First-principles data

AlGaIn₆N₆As₂ (space group Cm) was studied in r2SCAN+rVV10, where its density of states within about 0.4 eV of the Fermi energy equals 0.077 states/eV per atom and its mixing enthalpy with respect to Pm AlIn₃N₃As and Pm GaIn₃N₃As equals -0.475 meV atom⁻¹.
A neutral Al-on-Pd antisite defect in BaSrPdAl (space group R3m) (supercell size: 28 atoms) was studied in r2SCAN, where its density of states within about 0.4 eV of the Fermi energy equals 0.852 states/eV per atom.
A neutral Pd-on-Au antisite defect (site 2 of 2) in PdAu₄Ag₅ (space group P4/mmm) (supercell size: 40 atoms) was studied in r2SCAN, where its density of states within about 0.4 eV of the Fermi energy equals 0.305 states/eV per atom.
Within v2-sregTM, Hf₃Fe₂Cu (space group P4/mmm) is found to have a density of states within about 0.4 eV of the Fermi energy of 0.591 states/eV per atom.
Sb₇As (space group Fmm2) was studied in HSE06+D3(BJ) (remark: doubtful), where its density of states within about 0.4 eV of the Fermi energy equals 0.106 states/eV per atom.
Within rev-vdW-DF2, a substitutional Cd impurity at the Hf site in AlB2-type HfB₂ (1/8 substitution) is found to have a density of states within about 0.4 eV of the Fermi energy of 0.126 states/eV per atom.
Within r2SCAN, Ru₃Co₅ (space group Cmm2) is found to have a density of states within about 0.4 eV of the Fermi energy of 1.085 states/eV per atom, a spin polarization near the Fermi level of -13.76 % and a largest local magnetic moment (spin contribution) of 1.881 μ_B.
Within r2SCAN, Sc₄BiSe₃ (space group I4/mmm) is found to have a density of states within about 0.4 eV of the Fermi energy of 0.577 states/eV per atom.